Calculated properties

With DFT-r2SCAN, we obtain for Cr2NiSe4 [C2/m, monoclinic] a m*_DOS (electrons) of 1.7 m₀, an effective conduction band density of states (300 K) of 5.4e+19 per cm³, a separation between the lowest conduction band and the next one of the same spin of 0.20 eV, an effective hole mass of 0.82 m₀, a density of states effective mass of holes of 1.1 m₀ and a valence-band effective DOS at 300 K of 3e+19 per cm³. Calculations on YPb2LiTe4 [P2/m, monoclinic] with r²SCAN+rVV10 yield an average Bader volume per Li atom of 4.4 Å^3, an average Bader volume per Pb atom of 26.9 Å^3, an average Bader volume per Y atom of 16.8 Å^3 and an average Bader volume per Te atom of 44.1 Å^3.